Computed values

When manganese diffusion along the Σ5 (210)[001] symmetric tilt grain boundary in fcc rhodium is calculated with DFT (PBEsol) (remark: the same calculation in r2SCAN missed its lab check), the [001] diffusion activation energy, migration plus any defect formation is 1.88 eV, the [1-20] diffusion activation energy, migration plus any defect formation is 2.25 eV, the activation energy in the easiest direction minus the bulk value is -2.03 eV and the activation energy of the triple product sδD_gb minus that of bulk diffusion (easiest direction) is -2.18 eV.
We ran DFT (PBEsol) on O diffusion along the Σ9 (114)[1-10] symmetric tilt grain boundary in fcc Cu (remark: the same calculation in r2SCAN missed its lab check) and found that its [1-10] diffusion activation energy, migration plus any defect formation is 0.46 eV, its [22-1] diffusion activation energy, migration plus any defect formation is 1.08 eV, its activation energy in the easiest direction minus the bulk value is -0.12 eV and its activation energy of the triple product sδD_gb minus that of bulk diffusion (easiest direction) is -0.82 eV.